Simulation summary

| crystal | system | method | remark | adsorption energy before reaction (negative if bound) [eV] | reaction energy (from the separated reactants to the separated products) [eV] | reaction energy (from the separated reactants to the adsorbed products, before desorption) [eV] | desorption energy of the gaseous product [eV] |
|---|---|---|---|---|---|---|---|
| β-Si3N4(0001) with 6.0 NH2 and 6.0 NH per nm² | reaction N-H* + Ge(OEt)4 → N-Ge(OEt)3* + EtOH (first ligand exchange), 1.50 nm² cell | HSE06-D3(BJ)//r2SCAN+rVV10 with a ωB97M-V cluster correction | not checked against measurements | -0.90 | -0.56 | -0.91 | 0.34 |
| Ge(111) with a monolayer of H (one on each outermost Ge atom) | etch step (*Ge)GeH2F + HF(g) → *GeH + GeH2F2(g) (HF breaking the last Ge-Ge back bond), 1.25 nm² cell | RPBE//r2SCAN+rVV10 | not checked against measurements | -0.14 | -0.27 | -0.10 | -0.16 |